DFT results

N12 gives hexagonal CaPd<sub>12</sub> intermetallic (space group P6/mmm) a density of states within about 0.4 eV of the Fermi level of 1.437 states/eV per atom.